First-principles data

| formula | case | functional | remark | result |
|---|---|---|---|---|
| amorphous HfO2 with a surface fluorine density of 6.7 nm⁻² | N atom (bonded to N) of intact adsorbed N2O, at a coverage of 0.84/nm² | r2SCAN ΔSCF on r2SCAN+rVV10 geometries | not checked against measurements; one small patch, and a learned potential made the glass; the surface is metastable, as it has a lower form; less sure, as electrons probably drifted into a level that the hole pulls down | N 1s BE shift (reference: N attached to N in N2O vapor) -0.49 eV; ΔBE_final-state(N 1s) relative to N bonded to N in N2O(g) -1.85 eV |
| amorphous In-Ga-Zn-O (In:Ga:Zn = 4:1:1) | metal atom (of those within 4 Å) whose 1s level changes most at interstitial H (charge +1) | LAK ΔSCF on r2SCAN geometries | not checked against measurements; a learned potential made the glass; some sites aren't minima in HSE06; some sites include a lasting rearrangement of the glass | dispersion (1 s.d.) of gallium 2p core-level shifts among the 4 such sites occupied by gallium 0.53 eV; dispersion (1 s.d.) of indium 3d core-level shifts among the 22 such sites occupied by indium 0.28 eV |
| hydroxylated (101) face of α-cristobalite SiO2 with 4.9 OH nm⁻² present as single silanols | band of the Si-O stretch of OH bonded to Si (mixed with the motion of the slab's own bonds; the lower in wavenumber of 2 such; one mode per cell) at the reacting site after the step O-SiMe3* + HfCl4 → O-HfCl3* + SiMe3Cl (earlier: SiMe3(NMe2) binds at O-H and loses NMe2 as HNMe2), A_cell = 1.6 nm² | DFT-PBEsol | not checked against measurements; the product may have lower forms | I_IR per cell (E ⊥ surface) 77 km/mol |
| reaction Ru(cymene)(chd)* → Ru(chd)* + cymene* on Ru(10-15) precovered with 0.6 cymene per nm² | 1.69 nm² cell, chd: 1,3-cyclohexadiene, cymene: p-cymene | harmonic transition-state theory on optB88-vdW//rev-vdW-DF2 | the same calculation in rev-vdW-DF2 missed its lab check on clean surfaces' barriers; an adsorbate's ring lies on the surface, and has nearly left its metal; it may split as it lands; the barrier may be far too high, as the path may not begin at the reactant's lowest pose; the search may have missed a lower arrangement of the layer; may be too fast, as any rise to the separated fragments isn't counted | lg(k_fwd/s⁻¹) at 200 °C 5.2; lg(k_fwd/s⁻¹) at 300 °C 6.5; lg(k_fwd/s⁻¹) at 400 °C 7.4 |
| CH3I(ads) on HfSi(210) (Si-term., b < c < a) | - | rev-vdW-DF2 | - | ΔZPE of adsorption 0.02 eV; Bader net charge Q_ads -0.04 e; change in work function due to adsorption of one adsorbate per 1.07 nm² -0.60 eV; top harmonic vibrational frequency of the adsorbed species 3103 cm⁻¹ |
| Ir(CH2CHCH2)(CO)3* dissociation into Ir(CO)3* and CH2CHCH2* on Ir(111) with 5.6 preadsorbed NH per nm² | lateral cell area: 1.61 nm² | harmonic transition-state theory on rev-vdW-DF2 | this method missed its lab check on clean surfaces' barriers; the layer has a lower arrangement that the search missed; the barrier may be far too high, as the path may not begin at the reactant's lowest pose; the layer rearranges into a higher form than its reference, and a lower one may exist; the search may have missed a lower arrangement of the layer; the barrier may be far too high, as the top wasn't joined to the reactant; no saddle, as the path falls straight to the products; may be too fast, as any rise to the separated fragments isn't counted | common logarithm of the reaction probability per surface collision from the gas phase at 300 °C, layer blocking not included 0.0 |
| gas-phase oxidative addition CoCp(CO) + GeH4 → CoH(GeH3)Cp(CO) | - | PW6B95-D3(BJ)//ωB97X-D3(BJ) | the same calculation in ωB97M-V missed its lab check on transition metals' reaction enthalpies | enthalpy of reaction at 298 K -56.0 kJ/mol |
| Ti(0001) with 3.4 I per nm² on its terrace | etch step *TiI + *I → TiI2(g) (the Ti is an adatom, and takes I from the terrace), 1.19 nm² cell | r2SCAN+rVV10 | not checked against measurements; r2SCAN+rVV10's magnetism here may be an artefact; the open-shell product is less sure | E_rxn to the isolated products 5.00 eV; product desorption energy, starting from its lowest-energy adsorption mode found 5.11 eV |